Simulation summary

Q: What does PET-MAD-S 1.6 (machine-learned potential) give for CaHF (No. 216)?
A: The atomic volume is 13.3 Å3/atom.

Task: estimate the GGA-PBEsol result for In2YLuO6 (No. 156) (pressurized to 9 GPa).
Answer: atomic volume 11.9 Å3/atom

Task: estimate the PBEsol+U result for ordered Mg0.25Zn0.75O (No. 25) (pressurized to 20 GPa).
Answer: atomic volume 10.6 Å3/atom

Task: estimate the PET-OMat-S (machine-learned potential) result for ZnHf (No. 221).
Answer: atomic volume 18.0 Å3/atom